[SevenNet-l3i5 (machine-learned potential)] tetragonal FePtCo6 (P4/mmm, tetragonal): shear modulus (VRH average) = 83.17 GPa, Young's modulus E in the Hill approximation = 220.2 GPa, single-crystal elastic constant C11 = 270.3 GPa, single-crystal elastic constant C12 = 152.9 GPa, single-crystal elastic constant C13 = 190.6 GPa, single-crystal elastic constant C33 = 277.2 GPa
[Stillinger-Weber (force field)] trigonal ordered Cd0.5Zn0.5S0.75Se0.25 (P3m1, trigonal): shear modulus (VRH average) = 39.50 GPa, Young's modulus E in the Hill approximation = 99.92 GPa, single-crystal elastic constant C11 = 124.0 GPa, single-crystal elastic constant C12 = 45.23 GPa, single-crystal elastic constant C13 = 41.23 GPa, single-crystal elastic constant C33 = 133.8 GPa
[PET-MAD-S 1.6 (machine-learned potential)] L10 TiAl: shear modulus (VRH average) = 71.11 GPa, Young's modulus E in the Hill approximation = 176.5 GPa, single-crystal elastic constant C11 = 217.3 GPa, single-crystal elastic constant C12 = 36.30 GPa, single-crystal elastic constant C13 = 88.05 GPa, single-crystal elastic constant C33 = 163.7 GPa; vs experiment: TiAl (γ, P4/mmm): shear modulus = 75.7 GPa (298 K), Young's modulus = 175 GPa
[DFT (LDA)] GaAl3As3Bi (R3m): shear modulus (VRH average) = 35.24 GPa, Young's modulus E in the Hill approximation = 89.38 GPa, single-crystal elastic constant C11 = 116.7 GPa, single-crystal elastic constant C12 = 43.91 GPa, single-crystal elastic constant C13 = 31.89 GPa, single-crystal elastic constant C33 = 129.7 GPa
[GFN1-xTB (tight binding)] TiMoS4 (P-6m2) (remark: doubtful: it relaxed to a cell whose proportions differ from the given one's by over 8%): shear modulus (VRH average) = 18.26 GPa, Young's modulus E in the Hill approximation = 49.27 GPa, single-crystal elastic constant C11 = 138.6 GPa, single-crystal elastic constant C12 = 49.44 GPa, single-crystal elastic constant C13 = 15.42 GPa
[DFT-r2SCAN] cubic K2AgInCl6 (Fm-3m, cubic): shear modulus (VRH average) = 10.29 GPa, Young's modulus E in the Hill approximation = 27.84 GPa, single-crystal elastic constant C11 = 53.93 GPa, single-crystal elastic constant C12 = 20.41 GPa, single-crystal elastic constant C44 = 7.34 GPa
[MACE-MPA-0 (machine-learned potential)] orthorhombic MnFePtNi5 (Immm, orthorhombic): shear modulus (VRH average) = 97.99 GPa, Young's modulus E in the Hill approximation = 253.1 GPa, highest zone-center phonon frequency of the computed cell = 268.4 cm⁻¹, relative energy E_rel (reference: Amm2 ordering) = 0.809 meV/atom, ν_H = 0.292, isotropic aggregate V_P = 5.665 km/s
[GFN1-xTB (tight binding)] trigonal Ti5NbN6 (P-3m1, trigonal): shear modulus (VRH average) = 113.6 GPa, Young's modulus E in the Hill approximation = 293.6 GPa, single-crystal elastic constant C11 = 406.3 GPa, single-crystal elastic constant C12 = 159.4 GPa, single-crystal elastic constant C13 = 156.6 GPa, single-crystal elastic constant C33 = 366.6 GPa